With r²SCAN+SOC, we obtain for intermetallic Ru5Ag3 in Amm2 a N(E) within ~0.2 eV of E_F of 1.012 states/eV per atom. With MS2, we obtain for SrCu3Ag2 in P6/mmm (remark: doubtful) a N(E) within ~0.2 eV of E_F of 0.432 states/eV per atom. Calculations on CuBiOTe in P4/nmm with vdW-DF-cx yield a N(E) within ~0.2 eV of E_F of 0.111 states/eV per atom. With TM, we obtain for TaCrSiC3 in P3m1 a N(E) within ~0.2 eV of E_F of 0.321 states/eV per atom, a spin polarization ratio near the Fermi energy of 46.43 % and a maximum spin magnetic moment on a single atom of 1.614 Bohr magnetons. With rSCAN, we obtain for L12 Pt3In in Pm-3m a N(E) within ~0.2 eV of E_F of 0.721 states/eV per atom and an average band velocity magnitude at E_F of 4.214 10⁵ m/s. Calculations on Ru2Al3 in I4/mmm with HSEsol yield a N(E) within ~0.2 eV of E_F of 0.172 states/eV per atom. In the lab, unstrained MnCo2Sn (L2_1, Fm-3m) shows an ordered moment of 3.6 μB (for Mn). Calculations on MnCo2Sn in Fm-3m (-1.5% uniaxial strain along [110]) with HSE yield a N(E) within ~0.2 eV of E_F of 0.586 states/eV per atom, a spin polarization ratio near the Fermi energy of -61.46 % and a maximum spin magnetic moment on a single atom of 4.083 Bohr magnetons. With AM05, we obtain for Si5C3Ge2 in I-4m2 (-0.8% equibiaxial strain in (001)) a N(E) within ~0.2 eV of E_F of 0.176 states/eV per atom. Calculations on the barium ruthenium tin oxide Ba2RuSnO6 in P4/mmm with TASK yield a N(E) within ~0.2 eV of E_F of 0.178 states/eV per atom. With HISS, we obtain for intermetallic NiCo5 in P2/m (cell parameters taken from NiCu5) (remark: doubtful: the cell isn't fully relaxed) a N(E) within ~0.2 eV of E_F of 0.190 states/eV per atom, a spin polarization ratio near the Fermi energy of -2.23 % and a maximum spin magnetic moment on a single atom of 2.277 Bohr magnetons. Calculations on the hafnium indium nitride Hf2InN in R3m with revTPSS yield a N(E) within ~0.2 eV of E_F of 0.353 states/eV per atom, an average band velocity magnitude at E_F of 4.968 10⁵ m/s and a ΔE relative to P63/mmc of 14.81 meV/atom. Calculations on intermetallic ScPdSn in F-43m with mBEEF yield a N(E) within ~0.2 eV of E_F of 0.865 states/eV per atom and an average band velocity magnitude at E_F of 3.697 10⁵ m/s. Calculations on palladium diselenide (PdSe2) in P-3m1 (cell parameters taken from PdTe2) with SCAN+rVV10 yield a N(E) within ~0.2 eV of E_F of 0.448 states/eV per atom and an average band velocity magnitude at E_F of 4.126 10⁵ m/s. Calculations on HfCrC in P3m1 with HSE yield a N(E) within ~0.2 eV of E_F of 0.234 states/eV per atom, a spin polarization ratio near the Fermi energy of -81.21 %, a C11 of 333.0 GPa, a C12 of 70.85 GPa, a C13 of 42.98 GPa and a C33 of 210.7 GPa. Calculations on NaCl-type lanthanum monoxide (-1.5% equibiaxial strain in (001)) with TM yield a N(E) within ~0.2 eV of E_F of 0.481 states/eV per atom, an average band velocity magnitude at E_F of 7.321 10⁵ m/s, a ΔE vs. the undeformed cell of 7.999 meV/atom and a mean in-plane normal stress in the tension-positive convention of -4.979 GPa. With WC+SOC, we obtain for intermetallic Sr2OsGa in R3m a N(E) within ~0.2 eV of E_F of 0.751 states/eV per atom.